sapphire (Al₂O₃), complex of an O vacancy and a Ga-on-Al substitution, net charge 0 e by r2SCAN (remark: such values missed their lab check, which had only other elements) -> initial-state ΔEB(Al 2p), defective minus perfect crystal, for a single atom 2.3 Å from the defect centre (lower signed value of 2 site types there) 0.11 eV, initial-state Al 2p core-level shift (CLS, binding-energy scale) from pristine bulk for one atom in the shell 2.3 Å from the defect center, higher in value of the shell's 2 site classes 0.27 eV, Al 2p XPS binding energy shift from the pristine host (initial-state approximation, one atom 2.5 Å away from the defect center) 0.26 eV, Al 2p XPS binding energy shift from the pristine host (initial-state approximation, one atom 3.3 Å away from the defect center) -0.37 eV, Al 2p XPS binding energy shift from the pristine host (initial-state approximation, one atom 4.6 Å away from the defect center) -0.32 eV
wurtzite AlN, complex of a N vacancy and a Ge-on-Al substitution, net charge +2 e by r2SCAN (remark: such values missed their lab check, which had only other elements) -> initial-state Al 2p core-level binding-energy shift relative to the perfect crystal, averaged over 2 atoms 2.5 Å from the defect center 1.66 eV, Al 2p XPS binding energy shift from the pristine host (initial-state approximation, one atom 2.7 Å away from the defect center) 1.57 eV, Al 2p XPS binding energy shift from the pristine host (initial-state approximation, one atom 2.9 Å away from the defect center) 0.93 eV
rhombohedral LaAlO₃, oxygen–aluminum divacancy, net charge -1 e by r2SCAN (remark: such values missed their lab check, which had only other elements) -> Al 2p XPS binding energy shift from the pristine host (initial-state approximation, one atom 3.9 Å away from the defect center) -0.38 eV, Al 2p XPS binding energy shift from the pristine host (initial-state approximation, one atom 4.0 Å away from the defect center) -0.37 eV, Al 2p XPS binding energy shift from the pristine host (initial-state approximation, one atom 4.8 Å away from the defect center) -0.42 eV
zincblende AlAs, As antisite on the Al site, net charge 0 e by r2SCAN (remark: such values missed their lab check, which had only other elements) -> initial-state Al 2p core-level binding-energy shift relative to the perfect crystal, averaged over 4 atoms 4.0 Å from the defect center 0.01 eV, initial-state Al 2p core-level binding-energy shift relative to the perfect crystal, averaged over 7 atoms 4.1 Å from the defect center 0.00 eV